DFT results

[HSE06 + SOC] NaAsS2 (P2_1/c, #14), n-type carriers: thermopower S with 1e+18 carriers/cm³ at 600 K = -563 μV/K, thermopower S with 1e+19 carriers/cm³ at 600 K = -366 μV/K, thermopower S with 1e+20 carriers/cm³ at 600 K = -184 μV/K, thermopower S with 1e+21 carriers/cm³ at 600 K = -58 μV/K
[HSE06 + SOC] AlSrSiN3 (P2_1, #4), n-type carriers: thermopower S with 1e+18 carriers/cm³ at 600 K = -680 μV/K, thermopower S with 1e+19 carriers/cm³ at 600 K = -482 μV/K, thermopower S with 1e+20 carriers/cm³ at 600 K = -293 μV/K, thermopower S with 1e+21 carriers/cm³ at 600 K = -133 μV/K